VTi$_2$O$_5$ (C2/c)
functional: HISS
theoretical largest gap near E$_F$: 0.877 eV
theoretical energy of the lowest unoccupied state relative to the highest occupied state: 0.877 eV
largest local magnetic moment (spin contribution): 2.223 Bohr magnetons

PdZrSc$_2$ (P4/mmm), (110) facet, 11.6 Å film
functional: TM
remark: doubtful: it includes the strain energy of another functional's geometry
surface energy γ: 1.56 J/m^2

MnCs$_3$I$_5$ (I4/mcm), neutral I$_{i}$, 36-atom cell, from the pure elements
functional: r2SCAN
defect formation enthalpy ΔH$_f$: 0.52 eV

CuMg$_5$ (P$\bar{6}$2m), (10$\bar{1}$0) facet, 9.2 Å film
functional: rVV10
remark: doubtful: it includes the strain energy of another functional's geometry
surface energy γ: 0.86 J/m^2

ZrHfSbAs (P6$_3$mc), Ti$_{Zr}$, 1 in 8
functional: HSE06
electronic DOS in a window of about ±0.4 eV centered on the Fermi energy: 0.243 states/eV per atom

VZrGe (I4/mmm)
functional: r2SCAN
electronic DOS in a window of about ±0.2 eV centered on the Fermi energy: 0.495 states/eV per atom

hexagonal nickel nitride, (11$\bar{2}$0) facet, 4.5 Å film
functional: HSE06
remark: doubtful: it includes the strain energy of another functional's geometry
surface energy γ: 1.92 J/m^2

Cu$_3$AgSr$_2$As$_4$ (P$\bar{4}$m2), neutral Ag$_{Cu}$ (4-fold site), 30-atom cell, from the pure elements
functional: PET-OMat-S (machine-learned potential)
defect formation enthalpy ΔH$_f$: -0.10 eV

Ga$_2$S$_2$Se (I4$_1$md), Sn$_{Ga}$, 1 in 12
functional: r²SCAN+D3(BJ)
theoretical largest gap near E$_F$: 1.068 eV
theoretical energy of the lowest unoccupied state relative to the highest occupied state: 0.519 eV

PrTeCl (P4/nmm)
functional: PBEsol
largest local magnetic moment (spin contribution): 2.041 Bohr magnetons

Pd$_2$Pt$_4$V (C2/m)
functional: optPBE-vdW
electronic DOS in a window of about ±0.2 eV centered on the Fermi energy: 1.016 states/eV per atom

Cu$_{13}$Ni$_2$ (P$\bar{1}$), (100) facet, 8.1 Å film
functional: SOGGA
remark: doubtful: it includes the strain energy of another functional's geometry
surface energy γ: 2.18 J/m^2

V6MnCo (P4/mmm), neutral Mn-on-Co antisite, 32-atom cell, from the pure elements
functional: HSE06
remark: doubtful: it includes the strain energy of another functional's geometry
defect formation enthalpy ΔH$_f$: 1.02 eV

BiPd$_2$Ca$_2$ (C2/c), (010) facet, 5.6 Å film
functional: vdW-DF
WF: 3.18 eV

PbSe2 (Pa-3), (110) surface, 5.1 Å film
functional: TM
ionisation energy: 4.74 eV

La2Rh3AuSb4 (P-4m2)
functional: PBEsol
electronic DOS in a window of about ±0.4 eV centered on the Fermi energy: 0.490 states/eV per atom

Sn$_2$Ni$_2$Cu$_3$In (C2/m)
functional: r2SCAN
atomic volume: 15.2 Å3/atom

AlIn$_7$Sb$_8$ (Amm2)
functional: HSE06
theoretical largest gap near E$_F$: 0.477 eV
theoretical energy of the lowest unoccupied state relative to the highest occupied state: 0.477 eV

InSc$_2$YN$_4$ (Cmmm), neutral V$_{In}$, 32-atom cell, from the pure elements
functional: HSE06
remark: doubtful: it includes the strain energy of another functional's geometry
defect formation enthalpy ΔH$_f$: 6.67 eV

InPt$_3$Rh, (001)-oriented film, about 8 Å thick ({110} on the underlying tetragonal axes), with Cd for the outermost In
functional: PBEsol
WF: 5.15 eV

Al$_5$RhCa (P4/mmm), Ga$_{Al}$ (12-fold site), 1 in 20
functional: rev-vdW-DF2
remark: doubtful: it includes the strain energy of another functional's geometry
substitutional energy: -0.17 eV

NiCo$_3$Mn$_4$ (Fmm2)
functional: PBEsol
crystal density: 9.394 g/cc
⟨d$_{NN}$⟩: 2.385 Å
cell parameter a: 4.819 Å
unit-cell parameter b: 7.791 Å
unit-cell edge length c: 8.574 Å
average bond length from Co to its 12 closest atoms: 2.424 Å

CoRh$_2$Mo (I4/mmm)
functional: PET-OMat-S (machine-learned potential)
atomic volume: 13.6 Å3/atom

NbLaCaBaO$_6$ (Cm)
functional: HSE06
atomic volume: 15.1 Å3/atom

monoclinic ruthenium tetraphosphide, (010) facet, 7.0 Å film
functional: EV93
electron affinity χ: 4.61 eV

Sn$_3$La$_5$Br (P6$_3$/mcm), neutral V$_{Sn}$, 36-atom cell
functional: r2SCAN
electronic DOS in a window of about ±0.4 eV centered on the Fermi energy: 0.830 states/eV per atom

Rh$_6$Ti$_2$B (Fm$\bar{3}$m), (111) facet, 9.0 Å film
functional: HISS
theoretical energy gap: 0.00 eV

BaHOCl (Pnma), neutral Cl vacancy, 32-atom cell
functional: MS-PBEl
total magnetic moment per cell: 0.999 Bohr magnetons
largest local magnetic moment (spin contribution): 0.024 Bohr magnetons

AuZn$_3$Pt$_4$ (Fmm2)
functional: r2SCAN
electronic DOS in a window of about ±0.4 eV centered on the Fermi energy: 0.363 states/eV per atom
G$_{VRH}$: 39.57 GPa
E$_{VRH}$: 110.8 GPa
energy of mixing ΔE$_{mix}$ (reference states: PtZn and PtAu, both in space group Pmmn): 4.562 meV/atom
polycrystalline Poisson's ratio ν (Hill average): 0.401
polycrystalline longitudinal sound velocity: 3.833 km/s

RhIr2Te6 (C2/m), (100) surface, 10.0 Å film
functional: HISS
theoretical energy gap: 0.00 eV

AlFeNaH$_6$ (P312), neutral F$_{i}$, 72-atom cell
functional: r2SCAN
theoretical largest gap near E$_F$: 1.605 eV
theoretical energy of the lowest unoccupied state relative to the highest occupied state: 0.000 eV

ZnSn$_2$O$_3$ (Pmmn), ultrathin sheet, 1 layer
functional: MACE-MPA-0+D3(BJ) (machine-learned potential)
cleavage energy: 0.34 J/m^2